## SiO adsorption on Ni-terminated δ-Ni2Si(100), axes ordered b < a < c
rev-vdW-DF2 results
shortest interfacial O–Si bond, adsorbate O to surface Si: 1.77 Å
shortest interfacial O–Ni bond, adsorbate O to surface Ni: 2.13 Å
shortest interfacial Si–Ni bond, adsorbate Si to surface Ni: 2.23 Å
shortest adsorbate-surface Si-Si bond length: 2.70 Å
d_O–Si of the adsorbed species: 1.74 Å

## bare TiSi2(001) in the C54 phase, reaction Ru(acac)2(CO)2 → C12H13O6Ru* + H* (by C-H scission; Ru(acac)2(CO)2 = bis(acetylacetonato)dicarbonylruthenium), 1.57 nm² supercell
rev-vdW-DF2//r²SCAN+rVV10 results
remark: not checked against measurements; the slab has a lower form
energy change of reaction from isolated reactants to adsorbed products: -2.61 eV

## methyl-functionalized amorphous SiO2 (model of SiOCH) with 2.8 Si-CH3/nm² and 1.4 OH/nm², reaction C3H9Si* + H2 → C3H10Si + H* at a full inhibitor layer of hexamethyldisilazane (bound by SiMe3(NHSiMe3) + H* → SiC3H9* + SiC3H11N; 0.7 per nm²), at a gas pressure of 10 Pa, in a 1.45 nm² simulation cell
transition-state theory on optB88-vdW//r²SCAN+rVV10 results
remark: r2SCAN+rVV10 missed its lab check on layers' densities and losses; one patch of a glass that a learned potential made; the slab may have a lower form
Ea(from adsorbed state, 250 °C) in the Arrhenius rate law: 2.62 eV
log10 of the rate constant from the adsorbed state in s⁻¹ at 250 °C: -14.7
decadic logarithm of the reverse reaction rate constant, k in s⁻¹, at 250 °C: -3.1
Arrhenius activation energy for product desorption into the gas phase at 250 °C: 0.52 eV
log10 k_des (k_des in s⁻¹) for the gaseous product at 250 °C: 10.7
log10 γ (γ = reaction probability per collision) at 250 °C: -27.3

## excess Mg atom in non-crystalline TiO2, q = +2 e, averaged over the simulation cells
r²SCAN results
remark: a learned potential made the glass
Bader net charge qB of Mg at the initial site of the migration path: 1.78 e
net magnetic moment (spin) before the hop: 0 μB
d_min(Mg–X), X = any atom, migration initial state: 2.01 Å
E_strain(IS) of the amorphous host, migration: 1.63 eV

## O interstitial in amorphous In-Zn-O (In:Zn = 1:2), at a site where it rests at charge 0 as a peroxide ion, with O bonded to Zn at 2.00 Å, Zn at 2.07 Å, In at 2.24 Å, and O bonded to In at 2.19 Å, In at 2.51 Å
HSE results
remark: a learned potential made the glass; not checked against measurements, and a related check on crystals missed; the RPA puts such levels lower in energy; one site in one model
(2−/0) level's depth below the conduction band minimum: 0.75 eV

## antiparallel PtS2 homobilayer switching from AbC AcB to AbC BaC stacking by interlayer sliding, site letters run upward through the stack, cations lowercase and anions uppercase
HSE06-D3(BJ) on r²SCAN+rVV10 geometries results
remark: not checked against measurements
change in the electrostatic potential rise from the vacuum below to the vacuum above: -183.7 mV
2D ferroelectric polarization (half the magnitude of the out-of-plane dipole change per area on switching): 0.813 pC/m

## gaseous Ta(NtBu)H2, name: (tert-butylimido)dihydridotantalum
B2GP-PLYP-D3(BJ)//ωB97X-D3(BJ) results
remark: not checked against measurements
vertical IP: 7.19 eV
adiabatic ionization energy: 6.80 eV
vertical electron affinity: 0.52 eV

## AlN(10-10), with one OH on each top Al and one H on each top N, after adsorbing 4.3 HF per nm², removal of one surface atom as AlF3(g), 0.93 nm² cell
HSE06//r²SCAN+rVV10 results
remark: not checked against measurements; a rebuilt layer, which a real surface needn't reach; an upper bound; the starting surface has a lower form
removal energy at the easiest site found, with any ligands taken from the surface: 3.63 eV

## cyclo-CH2CH2CH2CH2CH adsorbed on Rh(111)
rev-vdW-DF2 results
remark: some starts fell apart, so it may be short-lived
shortest interfacial C–Rh bond, adsorbate C to surface Rh: 2.11 Å
shortest interfacial H–Rh bond, adsorbate H to surface Rh: 1.95 Å
length of the longest C-C bond within the adsorbed species: 1.54 Å
d_C–H of the adsorbed species: 1.15 Å

## zinc-blende InP (space group F-43m, cubic), point defect Bi(In), 1 × 10²⁰ neutral defects per cubic centimeter
HSE06 (partly with r²SCAN force constants) + T-matrix and Boltzmann transport results
remark: the same calculation in r2SCAN missed its lab check; from a small supercell, whose images affect the defect strongly
decrease in the lattice contribution to the thermal conductivity at room temperature: 70 %
excess thermal resistivity at room temperature: 32 m K/kW

## Σ17 (334) symmetric tilt GB about [1-10] in CsCl-type IrAl
GGA-PBEsol results
remark: not checked against measurements
GBE (grain boundary energy): 1.548 J m-2

## zinc-doped GaAs (F-43m) with a dopant concentration of 3.4×10²⁰ atoms/cm³ (1.56% of the gallium replaced), non-SOC calculation, ordered array of neutral impurities, host at its undoped r2SCAN lattice constants
TASK on r²SCAN geometries results
remark: not checked against measurements
εv − εF for the undoped host with a jellium background at matched hole concentration: 0.151 eV